{"compound": "CuPbBi", "space_group": "F-43m", "method": "PET-OMat-S (machine-learned potential)", "remark": "without LO-TO splitting", "highest Γ-point phonon frequency [cm⁻¹]": 99}
{"compound": "Ti2RhPtIn2", "space_group": "P-6m2", "method": "r2SCAN", "ΔHf [eV/atom]": -0.60}